First-principles data

Formula & Symmetry & Functional & Conduction-band effective mass [m_e] \\
\hline
AuInTe2 & P21 & optB88-vdW & 0.30 \\